First-principles data

According to HSE06 on r2SCAN geometries, InSb:Ge (F-43m, N_Ge = 4.5×10²⁰ cm⁻³, 3.12% of In sites) (periodic impurity array (q = 0), undoped r2SCAN+rVV10 latt. params., w/o SOC) (remark: not checked against measurements) has a shift of the valence band edge on doping (aligned at the host's cores) of -0.033 eV, a spectral weight kept by the valence band edge of 99 %, a share of the valence band edge on Ge of 0.4 %, a shift of the conduction band edge on doping (aligned at the host's cores) of -0.252 eV, a spectral weight kept by the conduction band edge of 78 % and a share of the conduction band edge on Ge of 5.8 %.
According to r2SCAN-D4//ωB97X-D3(BJ), the gas-phase protolysis of SiF(CH<sub>3</sub>)<sub>2</sub>(N(CH<sub>3</sub>)<sub>2</sub>) with HF to SiF<sub>2</sub>(CH<sub>3</sub>)(N(CH<sub>3</sub>)<sub>2</sub>) + CH<sub>4</sub> has a reaction enthalpy at 298 K of -163.1 kJ/mol.
According to optB88-vdW//rev-vdW-DF2, Al(CH<sub>3</sub>)<sub>3</sub> on the Al/Ni-terminated (110) surface of NiAl at an initial PF<sub>3</sub> coverage of 2.1 nm⁻² (supercell area of 0.94 nm²) (remark: the same calculation in rev-vdW-DF2 missed its lab check on clean surfaces) has an adsorption energy (negative if bound) of -0.96 eV and a change in adsorption energy from the clean surface (positive if weaker) of -0.03 eV.
At the HISS level, F-decorated O vacancy near the interface of amorphous HfO<sub>2</sub> on amorphous SiO<sub>2</sub> (0.8 Å from interface 1 on the amorphous SiO<sub>2</sub> side) (remark: one site in one model; not checked against measurements) shows a passivation reaction energy (negative if exothermic) exchanging atoms with F2 molecules (Fermi level at mid-gap of amorphous HfO2) of -4.59 eV and a passivation reaction energy (negative if exothermic) from HF, releasing 1/2 H2 (Fermi level at mid-gap of amorphous HfO2) of -1.55 eV.
According to PBE0-D3(BJ)//ωB97X-D3(BJ), the gas-phase ion-pair formation e⁻ + MgH(NEt2) → Mg(NEt2)⁺ (rearranged) + H⁻ + e⁻ (remark: not checked against measurements) has a thermochemical threshold energy at 0 K of 8.88 eV.
At the r2SCAN + T-matrix level, a substitutional I impurity (I<sub>Ge</sub>) in diamond-cubic Ge (in the q = +1 charge state) (remark: not checked against measurements; rough, as its electronic state depends on the k-points; sensitive to a small gap between the defect's levels) shows a lowest resonant phonon-scattering frequency (sharp or broad, from the scattering phase shifts) of 1.5 THz.
According to RPBE, Ti-for-Mo substitution at the (114)[1-10] symmetric tilt grain boundary in MoSi<sub>2</sub> with the C11b structure (areal solute density 1/0.81 nm⁻²) (remark: not checked against measurements; the fracture surfaces are metastable) has a Rice-Wang change in the work of separation per solute atom (negative if embrittling) (solute at its most stable site on either fracture surface) of -0.35 eV.
According to LAK on r2SCAN geometries, a Zn atom (bonded to 4 O at 1.91 to 2.09 Å) in amorphous indium zinc oxide with an atomic In:Zn ratio of 1:5 (no defects, quench #6) (remark: such values missed their lab check; a learned potential made the glass) has a quadrupole coupling C_Q of ⁶⁷Zn of 36.7 MHz.
According to PBEsol + non-self-consistent spin-orbit coupling on rescaled r2SCAN geometries, a free-standing (0001) nanofilm (thickness 0.19 nm) of Pd<sub>2</sub>Si (P-62m, hexagonal) (1 atomic layer, both faces Pd/Si-terminated and cut 1.75 Å above the next Pd/Si layer, T = 300 K, current along [11-20]) (remark: not checked against measurements) has a ballistic conductance per width (Fermi level shifted by +0.1 eV) of 3.81 G₀/nm.
According to r2SCAN with semicore states, an O atom (bonded to 1 In and 2 Ga at 1.84 to 2.20 Å) in amorphous In-Ga-Zn oxide (In:Ga:Zn = 2:3:1) (defect-free, quenched sample 8) (remark: such values missed their lab check; a learned potential made the glass) has a quadrupole coupling C_Q of ¹⁷O of 6.12 MHz.
According to HSE06 on r2SCAN geometries, an In atom (bonded to 5 O; 2.89 Å from the defect) at an O vacancy (charge +2; the missing O was bonded to 2 In and 1 Ga; nearest metals In at 2.0 Å, In at 2.1 Å, Ga at 2.4 Å, In at 2.9 Å and Ga at 3.4 Å) in amorphous indium gallium oxide with an atomic In:Ga ratio of 2:1 (remark: such values missed their lab check, which had only other elements; a learned potential made the glass; includes a lasting rearrangement of the glass) has a quadrupole coupling C_Q of ¹¹⁵In of 406 MHz.
At the r2SCAN+rVV10 level, polar orthorhombic (Pca21) HfO2 with Y on 6.25% of the cation sites and Mo on 3.12% of the cation sites (stress-free, one quasi-random Hf29Y2MoO64 cell, uniform polarization reversal through the tetragonal structure) shows a volume per cation site (at the transition state) of 33.59 Å³ and a calculated band gap (at the transition state) of 2.5 eV.
At the RPBE level, a single Fe adatom on clean TaC(100) (no reaction with the surface) (remark: the same calculation in r2SCAN+rVV10 missed its lab check) shows a binding energy against the free atom (positive if bound) of 2.61 eV.
At the DD-RSH-CAM level, substitutional K on the B site (K<sub>B</sub>) in cubic BAs (F-43m, cubic) (remark: not converged with the cell's size) shows a zero phonon line (hole capture at charge -1) of 0.93 eV.
According to PBEsol ΔSCF on HSE06 geometries, a Ge atom (bonded to 2 Si at 2.41 to 2.58 Å and 2 Ge at 2.45 to 2.46 Å; 4.2 Å from the defect's centre; 7.7 Å into the Si0.5Ge0.5 from the other interface) at interstitial H (charge -1; 7.9 Å into the Si0.5Ge0.5 from the interface) in a stack of SiO<sub>2</sub>-capped Si<sub>0.5</sub>Ge<sub>0.5</sub>(001) pseudomorphically strained to silicon (remark: atoms' shifts narrowly missed their lab check; one small model of the interface; the alloy is an ordered stand-in) has a core-level Ge 2p binding-energy shift (relative to the same atom without the defect) of -0.63 eV, an initial-state part of the Ge 2p shift (relative to the same atom without the defect) of -0.59 eV and a final-state (screening) part of the Ge 2p shift (relative to the same atom without the defect) of -0.04 eV.
At the r2SCAN level, a single interstitial Ir atom in a-Ta<sub>2</sub>O<sub>5</sub> (charge state q = 0, arithmetic mean over cells) (remark: a learned potential made the glass) shows a Bader charge of Ir (at the start of migration) of 0.23 e, a net spin moment (at the start of migration) of 1 μB, a distance from Ir to its nearest atom (at the start of migration) of 1.96 Å and a strain energy of the glass (at the start of migration) of 2.18 eV.